Simulation summary

Within DFT (r2SCAN), Ti replacing vanadium (Ti_{V}) in VInF3 (space group Pm-3m) (substitution level 1/6) (remark: doubtful: the moment doesn't fit the electron count, so bands are partly filled on this k-mesh) is found to have a total magnetization of the cell of 1.115 μB and a largest local spin magnetic moment μ_spin of 2.418 μB.